Calculated properties

Within hybrid DFT (HSE06), Na incorporated on the Li sublattice (Na_Li) in LiScIrSb [F-43m, No. 216] (6.25% Na substitution) is found to have a lattice constant a of 6.403 Å, a mean distance from the doped site to its 8 nearest neighbours of 2.808 Å and a change in volume per atom of 0.539 %.

Within DFT (r2SCAN), NaBTiO4 [I-4, No. 82] is found to have a lattice constant a of 4.922 Å and a lattice constant c of 7.281 Å.

Within DFT (r2SCAN), Mo7Ag [P4/mmm, No. 123] is found to have a lattice constant a of 6.300 Å and a lattice constant c of 3.192 Å.

Within r2SCAN+D3(BJ), P incorporated on the Se sublattice (P_Se) (site 4 of 4) in InGa2TeSe2 [P1, No. 1] (substituted fraction x = 1/12) is found to have a lattice constant a of 3.940 Å, a lattice constant b of 8.513 Å, a lattice constant c of 10.47 Å, a mean distance from the doped site to its 3 nearest neighbours of 2.420 Å and a change in volume per atom of -1.908 %.

Within DFT (r2SCAN), Mg incorporated on the Bi sublattice (Mg_Bi) in CoBiAsO5 [P-1, No. 2] (substituted fraction x = 1/4) is found to have a lattice constant a of 5.199 Å, a lattice constant b of 6.750 Å, a lattice constant c of 6.768 Å, a mean distance from the doped site to its 5 nearest neighbours of 2.069 Å and a change in volume per atom of -3.051 %.

Ge6SSe4Te [P1, No. 1] was studied in DFT-PBEsol, where its lattice constant a equals 3.939 Å, its lattice constant b equals 6.814 Å and its lattice constant c equals 10.71 Å.

Within DFT (r2SCAN), Fr2CuF5 [P4/mmm] is found to have a lattice constant a of 6.697 Å and a lattice constant c of 4.018 Å.

Ta6W [C2/m, No. 12] was studied in DFT (r2SCAN), where its lattice constant a equals 10.42 Å, its lattice constant b equals 3.267 Å, its lattice constant c equals 7.382 Å, its density equals 16.95 g/cm³, its mean distance to the nearest neighbour equals 2.801 Å and its β of the conventional cell equals 98.20 °.